Q: What does r2SCAN meta-GGA give for a scandium dopant on an aluminum site next to a silicon dopant on an aluminum site (ScAl–SiAl) in w-aluminium nitride (q = -1)?
A: The Bader charge on a single Al atom at 4.8 Å from the defect centre is 2.39 e.

Q: What does r²SCAN on r²SCAN+rVV10 geometries give for a surface Al atom (bonded to 3 O, and to N of the adsorbate; 0.4 Å above the adsorbate-free surface's top heavy atom; one of 3 alike) beside intact adsorbed Al(NMe2)3 on clean α-Al2O3(0001) surface (surface coverage 0.73 nm⁻²) (remark: partly dissociated, with a bond stretched by over 18%)?
A: The Bader charge on Al in the ground state is 2.46 e and the Al Bader charge (core-hole state, incl. hole charge) is 2.89 e.